GFN1-xTB (tight binding) gives In2PAs (P-4m2) (+1.2% biaxial strain in the (001) plane) a volume of 27.5 Å³ per atom.
HSEsol gives ordered Ba₀.₅Sr₀.₅TiO₃ (P4/mmm) (applied [110]–[001] shear of +6.75%) a calculated band gap of 2.85 eV. In experiments on Ba0.5Sr0.5TiO3 (alloy, Pm-3m), the optical gap is 3.96 eV (film).
MACE-MPA-0 (machine-learned potential) gives Mg₃S₂Se (P3m1) a volume of 24.6 Å³ per atom.
PET-OMat-S (machine-learned potential) predicts that MnLa₂SiO₆ (P4/mmm) has a volume of 11.8 Å³ per atom.